First-principles data

an O dangling bond (backed by one Hf) with F in place of the O near the interface of amorphous HfO2 on monolayer MoS2, 2.0 Å into the amorphous HfO2 from interface 1 / HSE06+D3(BJ) (remark: one site in one model) / net spin magnetic moment in charge state 0: 0.00 μ_B / minimum bond length at the F atom (F–Hf bond), charge state 0: 1.912 Å / IAO charge of the F atom, charge state 0: -0.50 e
an O vacancy with 2 N in place of 2 O beside it near the interface of amorphous Al2O3 on amorphous InGaZnO4, 1.2 Å into the amorphous Al2O3 from interface 1 / hybrid DFT (HSE06) (remark: one site in one model) / net spin magnetic moment in charge state +5: 3 μ_B / largest Hirshfeld atomic magnetic moment, on N, in charge state +5: 1.40 μ_B
an As vacancy near the interface of pseudomorphic In0.5Ga0.5As on InP(001), 6.6 Å into the In0.5Ga0.5As from interface 1, at a site bonded to 2 Ga + 2 In / hybrid DFT (HSE06) (remark: one site in one model) / net spin magnetic moment in charge state +3: 0.00 μ_B / minimum In–In distance across the vacancy (q = +3): 5.00 Å
interstitially incorporated C close to where the SiO2 film meets the 4H-SiC(11-20) substrate, 0.7 Å into the 4H-SiC from interface 2, bonded to 1 C + 3 Si at charge +2, bonded to 1 C + 3 Si at charge -2 / hybrid DFT (HSE06) (remark: one site in one model; the defect moves or rebonds away from this site) / net spin magnetic moment in charge state -2: 0.00 μ_B / C–C bond length, the shortest bond of the C atom, in charge state -2: 1.588 Å / IAO charge of the C atom, charge state -2: -0.80 e